* Ge2Sb2STe4 (space group R3m): rev-vdW-DF2 effective mass of electrons 0.21 mₑ
* LiMnS2 (space group R-3m), -2.25% biaxial strain in the (10-10) plane: PET-OMat-S (machine-learned potential) (remark: not the ground state) atomic volume 16.2 Å^3/atom